{"formula": "Zr6AlSn", "sg": "Pm-3", "xc": "PET-OMat-S (machine-learned potential)", "polycrystalline longitudinal sound velocity [km s⁻¹]": 4.720, "vt (polycrystal) [km s⁻¹]": 2.471, "θD^el [K]": 294.5}
{"formula": "IrPd", "sg": "Pmmm", "case": "3 + 3 superlattice", "xc": "PBEsol", "polycrystalline longitudinal sound velocity [km s⁻¹]": 5.141, "vt (polycrystal) [km s⁻¹]": 2.749, "θD^el [K]": 377.0}
{"formula": "B2 muriate of potash", "sg": "Pm-3m", "xc": "PET-OMAD-S (machine-learned potential)", "polycrystalline longitudinal sound velocity [km s⁻¹]": 3.917, "vt (polycrystal) [km s⁻¹]": 2.185, "θD^el [K]": 244.2, "measured": "KCl (Fm-3m): longitudinal speed of sound 3.92 km/s (298 K), Debye temperature 240 K (from measurements near half the Debye temperature); KCl (rock salt, Fm-3m): transverse speed of sound 2.182 km/s (298 K, Hill average from single-crystal elastic constants, ultrasonic pulse)"}
{"formula": "cubic scandium mononitride", "xc": "PBE", "polycrystalline longitudinal sound velocity [km s⁻¹]": 9.761, "vt (polycrystal) [km s⁻¹]": 6.040, "θD^el [K]": 879.2, "measured": "Debye temperature 721 K"}